Calculated properties

the Pt(CH2CHCH2)2–purge–SiH3N(CH3)2–purge sequence for thermal ALD of PtSi on the Si-terminated PtSi(011) substrate (lattice constants b < a < c) (doses: 10 Pa for 2 s then 100 Pa for 10 s, with 5 s purges) was studied in a mean-field microkinetic model on RPBE//rev-vdW-DF2 (worse than guessing on published processes) (remark: this model missed its lab check; growth from the precursor alone may be false; the model has no sink for the precursor's carbon, so any that stays limits growth; saturation is unsure, as dense layers rebuild the surface; no growth of PtSi, with solid C favoured; that may be false, as this functional puts deposition too far uphill), where its net GPC (Pt, 200 °C) equals 0.013 atoms/nm² and its net GPC (Si, 200 °C) equals 0.0086 atoms/nm².